lead titanium oxide (PbTi$_{2}$O$_{5}$) (#59), (100) surface, 3.7 Å slab; WC; EA: 2.63 eV
tantalum molybdenum rhenium sulfide (TaMoReS$_{6}$) (#8), 2D sheet, 1 ML; BEEF-vdW; EA: 4.80 eV
Sr$_{2}$Cu$_{2}$ZnO$_{2}$S$_{2}$(100) surface (#139), 4.0 Å slab; PBEsol; EA: 1.92 eV
indium gallium selenide (In$_{3}$GaSe$_{4}$) (#8), 2D sheet, 1 ML; LDA (remark: doubtful); EA: 4.54 eV
Sb2OSSe (C2/m, no. 12), 2D sheet, thickness of 2 layers; rVV10; EA: 3.86 eV
indium sulfide (In$_{5}$S$_{7}$) (#12), (110) surface, 7.2 Å slab; PBEsol; EA: 4.86 eV
rock-salt strontium sulphide(110) surface, 10.6 Å slab; rVV10; EA: 2.41 eV
cadmium zinc sulfide (CdZn$_{3}$S$_{4}$) (#160), (11$\bar{2}$0) surface, 5.8 Å slab; HISS; EA: 3.25 eV
IrPS3Se (C2/m), sheet, 1 layer; TASK; EA: 3.90 eV
LaPbO$_{2}$Cl(001) surface (#11), 15.8 Å slab; WC; EA: 2.12 eV
NiO$_{2}$ (nickel dioxide), 2D sheet; r2SCAN; EA: 6.91 eV
Cr4SnS8 (F-43m), (001) surface, 5.0 Å film; HSEsol (remark: doubtful: this k-mesh is coarse for a metal); EA: 4.87 eV
zirconium titanium iodide (ZrTiI$_{4}$) (#8), 2D sheet, 1 ML; TM; EA: 3.87 eV
In2Ga4Te3S3 (Cm), sheet, 2 layers; vdW-DF3-opt1 (remark: doubtful); EA: 4.87 eV
RbLi2InCl6 (rubidium lithium indium chloride) (R-3, no. 148), (11-20) face, 12.7 Å thick layer; vdW-DF-C09; EA: 3.92 eV
MgPb$_{3}$S$_{3}$Se(010) surface (#8), 4.1 Å slab; r2SCAN; EA: 2.72 eV
Nb$_{3}$TeI$_{7}$ (#156), 2D sheet, 2-layer slab; rev-vdW-DF2 (remark: doubtful); EA: 4.18 eV
LiCrBr4 (P2/m), sheet, 2 layers; vdW-DF-C09; EA: 5.23 eV
beryllium mercury zinc telluride (BeHgZnTe$_{3}$) (#44), (010) surface, 6.4 Å slab; MS1; EA: 3.76 eV
HfSe (I41md), (100) surface, 10.6 Å film; r2SCAN; EA: 4.07 eV
InGa3N4 (I-42m), (100) surface, 9.3 Å film; PBEsol; EA: 4.08 eV
Hf2Zr2SnS10 (C2/m), sheet, 1 layer; LDA; EA: 5.71 eV
NaRuBi2O6 (P21/c), (001) surface, 12.0 Å film; HISS (remark: not the ground state; doubtful: this k-mesh is coarse for a metal); EA: 3.53 eV
HNiOCl(010) surface (#160), 9.7 Å slab; HISS; EA: 3.15 eV